DFT results

PET-MAD-S 1.6 (machine-learned potential) run on PtBi2 in P-3m1 finished: energy relative to the P31m phase = 3.130 meV per atom